Calculated properties

Crystal, Symmetry, Case, Theory, Remark, Result
orthorhombic In5GaP5Sb, Pmm2, "Si_{P} (site 3 of 5), 1 of 20 replaced", r2SCAN, -, lattice constant a 4.207 Å; lattice constant b 4.149 Å; lattice constant c 18.05 Å; mean distance from the doped site to its 4 nearest neighbours 2.543 Å; change in volume per atom 0.262 %
orthorhombic Cs4Cu2SbBi, Amm2, "Mg_{Cu}, 1 of 8 replaced", r2SCAN, doubtful, substitution energy 0.29 eV
hexagonal ordered Hf0.5Zr0.5N, P-6m2, "W_{Zr}, 1 of 9 replaced", MACE-MPA-0 (machine-learned potential), -, substitution energy 3.13 eV
hexagonal SnZnTe2, P63mc, "sheet, 2L", r2SCAN+D3(BJ), doubtful, electron affinity 5.55 eV
tetragonal MgHfPt2Sb2, I-42d, -, PBEsol, -, volume 20.9 Å³/atom
hexagonal CaC12, P6/mmm, "sheet, 2L", r2SCAN+D3(BJ), -, cleavage energy 0.41 J/m2
monoclinic Ti5V3C2N2, Cm, "Si_{C} (next to 3 Ti and 3 V), 1 of 4 replaced", r2SCAN, -, lattice constant a 7.060 Å; lattice constant b 6.925 Å; lattice constant c 6.121 Å; mean distance from the doped site to its 6 nearest neighbours 2.314 Å; change in volume per atom 4.612 %
ScZr4N5, -, "(110) film, about 10 Å thick ({210} on the underlying cubic axes), with O for the outermost N", HSE06, -, calculated band gap 0.00 eV
rhombohedral Hf3VTe8, R-3m, "sheet, 2L", LDA, -, density of states within about 0.2 eV of the Fermi level 0.489 states/eV per atom; spin polarisation near the Fermi level 57.96 %
Ca2Hf2Ge2O9Cl, P1, middle pair, rev-vdW-DF2, doubtful: it includes the strain energy of another functional's geometry, interaction energy of the pair (negative for attraction) -2.472 eV
(10-10)-oriented trigonal Au2Cu3InSn6 surface, P-3m1, film thickness 11.2 Å, r2SCAN+SOC, -, density of states within about 0.2 eV of the Fermi level 0.376 states/eV per atom
(100)-oriented tetragonal MnGaAl2 surface, I4/mmm, film thickness 5.6 Å, SOGGA, -, density of states within about 0.2 eV of the Fermi level 0.715 states/eV per atom; spin polarisation near the Fermi level -26.43 %; largest spin moment on one atom 3.341 μB
orthorhombic Ta2Mo4BC3, Amm2, -, PBEsol, doubtful: the cell and its end members may not have kept one structure, energy of mixing from TaMo2B2 and TaMo2C2 in the P4/mbm structure 25.37 meV/atom
Ba5Sr4, I4/mmm, "neutral H interstitial, 27-atom cell", PBEsol, -, density of states within about 0.4 eV of the Fermi level 1.327 states/eV per atom
Ta2NbSb, P42/mmc, "neutral Ta-on-Sb antisite, 32-atom cell", PBEsol, -, density of states within about 0.4 eV of the Fermi level 0.670 states/eV per atom
Zr2Te, C2/m, -, r2SCAN+D3(BJ), -, volume 24.7 Å³/atom